## H2SO4 (C2/c)
r2SCAN+rVV10 results
H 1s electron count per atom (filled states): 0.4
barycentre of the filled part of the H 1s band referenced to the valence band edge Ev: -8.20 eV
S 3p electron count per atom (filled states): 1.3
barycentre of the filled part of the S 3p band referenced to the valence band edge Ev: -6.24 eV
O 2p electron count per atom (filled states): 4.8
barycentre of the filled part of the O 2p band referenced to the valence band edge Ev: -2.77 eV

## Na5CeO4 (C2/m)
r2SCAN+U results
Ce 5d electron count per atom (filled states): 1.6
Ce 5d-band center vs. EF (occupied states): -4.15 eV
Ce 4f electron count per atom (filled states): 0.9
Ce 4f-band center vs. EF (occupied states): -2.85 eV
O 2p electron count per atom (filled states): 5.0
O 2p-band center vs. EF (occupied states): -3.32 eV

## Ag2Ga12Te19 (P1)
r2SCAN+rVV10 results
Ag 4d electron count per atom (filled states): 9.9
barycentre of the filled part of the Ag 4d band referenced to the valence band edge Ev: -3.57 eV
Ga 4s electron count per atom (filled states): 1.2
barycentre of the filled part of the Ga 4s band referenced to the valence band edge Ev: -7.11 eV
Ga 4p electron count per atom (filled states): 1.9
Te 5s electron count per atom (filled states): 1.7

## C8H7BaNO5 (P-1)
r2SCAN+rVV10 results
N 2p electron count per atom (filled states): 4.1
barycentre of the filled part of the N 2p band referenced to the valence band edge Ev: -5.07 eV
H 1s electron count per atom (filled states): 0.5
barycentre of the filled part of the H 1s band referenced to the valence band edge Ev: -6.49 eV

## C8H12IN3 (P-1)
r2SCAN+rVV10 results
C 2p electron count per atom (filled states): 2.8
barycentre of the filled part of the C 2p band referenced to the valence band edge Ev: -5.88 eV
H 1s electron count per atom (filled states): 0.7
barycentre of the filled part of the H 1s band referenced to the valence band edge Ev: -6.32 eV
N 2p electron count per atom (filled states): 3.2
barycentre of the filled part of the N 2p band referenced to the valence band edge Ev: -5.41 eV

## La2N2Te (C2/c)
DFT-r2SCAN results
La 5d electron count per atom (filled states): 1.7
barycentre of the filled part of the La 5d band referenced to the valence band edge Ev: -3.42 eV
La 4f electron count per atom (filled states): 0.3
barycentre of the filled part of the La 4f band referenced to the valence band edge Ev: -1.94 eV
N 2p electron count per atom (filled states): 3.6
barycentre of the filled part of the N 2p band referenced to the valence band edge Ev: -4.43 eV

## MoSb4O12 (I4/mmm)
r2SCAN+U results
Mo 4d electron count per atom (filled states): 3.7
barycentre of the filled part of the Mo 4d band referenced to the valence band edge Ev: -3.07 eV
Sb 5s electron count per atom (filled states): 0.7
barycentre of the filled part of the Sb 5s band referenced to the valence band edge Ev: -8.31 eV
Sb 5p electron count per atom (filled states): 1.0
barycentre of the filled part of the Sb 5p band referenced to the valence band edge Ev: -4.99 eV

## C27H24FeN2 (P1)
r2SCAN+rVV10 results
N 2p electron count per atom (filled states): 3.3
barycentre of the filled part of the N 2p band referenced to the valence band edge Ev: -4.44 eV
H 1s electron count per atom (filled states): 0.7
barycentre of the filled part of the H 1s band referenced to the valence band edge Ev: -6.62 eV
Fe 3d electron count per atom (filled states): 6.7
barycentre of the filled part of the Fe 3d band referenced to the valence band edge Ev: -0.62 eV

## MgZrCr (P4/nmm)
DFT-r2SCAN results
Zr 4d electron count per atom (filled states): 3.3
Zr 4d-band center vs. EF (occupied states): -1.56 eV
Cr 3d electron count per atom (filled states): 5.0
Cr 3d-band center vs. EF (occupied states): -2.02 eV

## BaY2Rh9 (R-3m)
DFT-r2SCAN results
Ba 5p electron count per atom (filled states): 5.9
Ba 5p-band center vs. EF (occupied states): -12.65 eV
Y 4d electron count per atom (filled states): 1.9
Y 4d-band center vs. EF (occupied states): -2.30 eV
Rh 4d electron count per atom (filled states): 8.3
Rh 4d-band center vs. EF (occupied states): -2.40 eV

## CeAlSi2 (P-3m1)
DFT-r2SCAN results
Ce 5d electron count per atom (filled states): 2.4
Ce 5d-band center vs. EF (occupied states): -2.69 eV
Ce 4f electron count per atom (filled states): 1.1
Ce 4f-band center vs. EF (occupied states): -0.43 eV
Al 3p electron count per atom (filled states): 1.9
Al 3p-band center vs. EF (occupied states): -4.77 eV

## CuInTiTe3 (P21/m)
r2SCAN+rVV10 results
Cu 3d electron count per atom (filled states): 9.8
Cu 3d-band center vs. EF (occupied states): -3.19 eV
In 5s electron count per atom (filled states): 1.8
In 5s-band center vs. EF (occupied states): -4.13 eV
In 5p electron count per atom (filled states): 1.2
Ti 3d electron count per atom (filled states): 2.8

## Sr2CoAuN (P4/mmm)
DFT-r2SCAN results
Co 3d electron count per atom (filled states): 7.7
Co 3d-band center vs. EF (occupied states): -2.30 eV
Au 5d electron count per atom (filled states): 9.9
Au 5d-band center vs. EF (occupied states): -4.79 eV
N 2p electron count per atom (filled states): 4.5
N 2p-band center vs. EF (occupied states): -4.12 eV

## Li3Zn2Sn4 (P63/mmc)
DFT-r2SCAN results
Zn 3d electron count per atom (filled states): 10
Zn 3d-band center vs. EF (occupied states): -7.43 eV
Sn 5s electron count per atom (filled states): 1.5
Sn 5s-band center vs. EF (occupied states): -7.27 eV
Sn 5p electron count per atom (filled states): 3.3
Sn 5p-band center vs. EF (occupied states): -2.41 eV

## Y4Rh2Ga (R-3m)
DFT-r2SCAN results
Ga 4p electron count per atom (filled states): 2.4
Ga 4p-band center vs. EF (occupied states): -2.01 eV

## C17H15BrN2O2 (P-1)
r2SCAN+rVV10 results
C 2p electron count per atom (filled states): 2.7
barycentre of the filled part of the C 2p band referenced to the valence band edge Ev: -5.01 eV
H 1s electron count per atom (filled states): 0.7
barycentre of the filled part of the H 1s band referenced to the valence band edge Ev: -5.59 eV
O 2p electron count per atom (filled states): 4.4
barycentre of the filled part of the O 2p band referenced to the valence band edge Ev: -4.20 eV